| Compound | System | Functional | Final length of the In-Si bond formed in the reaction [angstrom] |
|---|---|---|---|
| Si(100)-(2×1), with one H on each dimer atom | reaction Si-H* + InEt3 → Si-InEt2* + C2H6 (ligand exchange on a hydrogen-ended surface), 1.18 nm² cell | r²SCAN+rVV10 | 2.60 |